Simulation summary

At the r2SCAN+rVV10 level, Ba2OTe [P4/nmm] (at 300 K) shows a cubic forces at classical thermal displacements percent of harmonic of 19, a four phonon percent of heat carrying phonons scattering of 16 and a tunnelling percent of conductivity of 4.
At the r²SCAN level, TiFeRhAl [F-43m] (at 300 K) shows a cubic forces at classical thermal displacements percent of harmonic of 9, a four phonon percent of heat carrying phonons scattering of 4 and a tunnelling percent of conductivity of 0.00.
According to r²SCAN, MnInAlS4 [I-4] (at 300 K) has a cubic forces at classical thermal displacements percent of harmonic of 18, a four phonon percent of heat carrying phonons scattering of 9 and a tunnelling percent of conductivity of 1.
According to r2SCAN+rVV10, Mg2SeBr2 [R-3m] (at 300 K) has a cubic forces at classical thermal displacements percent of harmonic of 22, a four phonon percent of heat carrying phonons scattering of 7 and a tunnelling percent of conductivity of 4.